gamma-P3N5 (Imm2)
functional: r2SCAN
lowest optical phonon at the zone centre (negative if imaginary): 252.8 cm⁻¹
mean lattice thermal conductivity at 300 K: 88.92 W/(m K)
mean lattice thermal conductivity at 300 K with a single isotope of each element: 89.10 W/(m K)